{"formula": "h-boron nitride", "sg": "P63/mmc", "case": "defect pair of a B vacancy defect and a H interstitial defect, at the measured lattice, charge 0, spin 1, about C2v symmetry, nucleus: B with 3 N at 1.40 to 1.45 Å, 1.4 Å from the atom with the most spin, mean of 2 alike, the higher in isotropic coupling's size of 2 such", "xc": "DD-PBE0 on HSE06 geometries", "isotropic component of the boron-11 hyperfine interaction [MHz]": -7.21, "¹¹B anisotropic hyperfine constant b (A∥ = a + 2b) [MHz]": 3.46, "CQ(¹¹B) [MHz]": 3.49, "∫(ρ↑ − ρ↓) dV over the atom's Voronoi cell [electrons]": 0.006}
{"formula": "4H-silicon carbide", "case": "defect pair of a B substitutional on C and a F interstitial defect, 4H polytype, charge +1, spin 1/2, on the quasi-cubic site of C, about Cs symmetry, nucleus: B with 1 F at 1.43 Å and 3 Si at 1.92 to 2.08 Å, part of the defect and with the most spin", "xc": "DD-PBE0 on HSE06 geometries", "isotropic component of the boron-11 hyperfine interaction [MHz]": 13.9, "¹¹B anisotropic hyperfine constant b (A∥ = a + 2b) [MHz]": 28.2, "CQ(¹¹B) [MHz]": -3.51, "∫(ρ↑ − ρ↓) dV over the atom's Voronoi cell [electrons]": 0.358}